Calculated properties

A neutral O interstitial (O_i) in GaHf2N (No. 194) (32-site supercell, all Δμ = 0 relative to the elemental phases) was studied in SevenNet-l3i5 (machine-learned potential), where its formation energy equals -2.66 eV.
Within DFT-r2SCAN, a neutral Al vacancy in Ni3CuAl4 (Im-3m) (32-atom cell, from the pure elements) is found to have a formation energy of 2.37 eV.
A neutral H interstitial in Ta2WMoP4 (P-6m2) (32-atom cell, from the pure elements) was studied in MACE-MPA-0 (machine-learned potential), where its formation energy equals 0.12 eV.
A neutral Ti-site vacancy (V_Ti) in a sheet of ordered Zr0.25Ti0.75Se2 (36-site supercell, all Δμ = 0 relative to the elemental phases) was studied in PET-OMat-S (machine-learned potential), where its formation energy equals 5.45 eV.
Within optB86b-vdW, a neutral O-site vacancy (V_O) (site 1 of 3) in N2OTi2 (No. 1) (30-site supercell, all Δμ = 0 relative to the elemental phases) (remark: doubtful: it includes the strain energy of another functional's geometry) is found to have a formation energy of 4.60 eV.
A neutral Zn-on-Mg antisite in MgLaZn2In (I-4m2) (25-atom cell, from the pure elements) was studied in DFT-HSE06 (remark: doubtful: it includes the strain energy of another functional's geometry), where its formation energy equals -0.05 eV.
A neutral Ni-site vacancy (V_Ni) (site 2 of 4) in HfMg3Ni8 (No. 8) (36-site supercell, all Δμ = 0 relative to the elemental phases) was studied in DFT-PBEsol, where its formation energy equals 1.64 eV.
Neutral interstitial Ga (Ga_i) in GaGeIr2La (No. 129) (30-site supercell, all Δμ = 0 relative to the elemental phases) was studied in DFT-PBEsol, where its formation energy equals 2.61 eV.
A neutral Zn-site vacancy (V_Zn) in zinc titanium nitride (No. 122) (40-site supercell, all Δμ = 0 relative to the elemental phases) was studied in AM05 (remark: doubtful: it includes the strain energy of another functional's geometry), where its formation energy equals 5.31 eV.
Within rev-vdW-DF2, a neutral Ru-on-Bi antisite defect (Ru_Bi) (site 1 of 2) in Bi2NaO6Ru (No. 146) (30-site supercell, all Δμ = 0 relative to the elemental phases) (remark: doubtful: it includes the strain energy of another functional's geometry) is found to have a formation energy of 1.30 eV.
A neutral Ti-site vacancy (V_Ti) (14-fold site) in InOTi3 (No. 63) (30-site supercell, all Δμ = 0 relative to the elemental phases) was studied in DFT-r2SCAN, where its formation energy equals 1.78 eV.
A neutral H interstitial (H_i) in CdCl6KSb (No. 149) (27-site supercell, all Δμ = 0 relative to the elemental phases) was studied in DFT-PBEsol, where its formation energy equals 1.54 eV.